At the HISS level, a Ge dangling bond (backed by two Ge and one O) with P in place of the Ge near the interface of SiO2 on Ge(001) (distance from interface 1 into the Ge: 0.6 Å) (remark: one site in one model; one charge is only metastable; the same calculation in HSE06 missed its lab check) shows an ε(+2/0) − E$_{VBM}$, Ge of -0.91 eV. At the HISS level, Ge dangling bond back-bonded to two Ge and one O near the GeO$_2$/Ge(001) interface (distance from interface 1 into the Ge: 0.8 Å) (remark: one site in one model; the same calculation in HSE06 failed its lab check on Si and SiC) shows an ε(+1/0) − E$_{VBM}$, Ge of 0.07 eV and an ε(0/-1) − E$_{VBM}$, Ge of 0.52 eV. According to HSE06 hybrid DFT, Ge dangling bond back-bonded to two Ge and one O near the HfO$_2$/Ge(001) interface (distance from interface 2 0.3 Å, within Ge, underside (001) face adjoining HfO$_2$) (remark: one site in one model; one charge is only metastable; this method failed its lab check on Si and SiC) has an ε(+1/0) − E$_{VBM}$, Ge of -0.26 eV, an energy from the +1/0 defect level up to the conduction band minimum of germanium of 0.92 eV, a (+1/0) charge transition level above the a-HfO$_2$ VBM of 1.53 eV and an E$_{CBM}$(a-HfO$_2$) − ε(+1/0) of 4.02 eV. According to HISS, O-vacancy defect near the interface between Al$_2$O$_3$ and Ge(001) (lower Ge(001)/a-Al$_2$O$_3$ interface (interface 2), 3.4 Å into the a-Al$_2$O$_3$, site bonded to 3 Al) (remark: one site in one model; one charge is only metastable; a nearby site is lower; a lower state of another sort isn't counted; includes a wider rearrangement of the stack; not converged with the cell's size; the same calculation in HSE06 missed its lab check) has an ε(+1/0) − E$_{VBM}$, Ge of 1.03 eV.